First-principles data

compound, case, method, remark, log₁₀ of the barrier-crossing rate (s⁻¹ per free site) from the gas phase at 25 °C and 1 Torr, log₁₀ of the barrier-crossing rate (s⁻¹ per free site) from the gas phase at 250 °C and 1 Torr, log₁₀ of the barrier-crossing rate (s⁻¹ per free site) from the gas phase at 600 °C and 1 Torr, log₁₀ of the surface reaction rate constant k (s⁻¹) from the adsorbed state at 25 °C, log₁₀ of the surface reaction rate constant k (s⁻¹) from the adsorbed state at 250 °C, log₁₀ of the surface reaction rate constant k (s⁻¹) from the adsorbed state at 600 °C
SiO₂(101) surface in the α-cristobalite phase with a silanol number of 4.9 OH/nm² (single silanols), "etch step (*CH2)Si(CH3)3 + HF(g) → *CH3 + SiF(CH3)3(g) (HF breaking the last Si-C back bond), 1.63 nm² cell", transition-state theory on RPBE//r2SCAN+rVV10, r2SCAN+rVV10 missed its lab check on barriers, -18.6, -9.8, -5.0, -14.6, -2.9, 3.2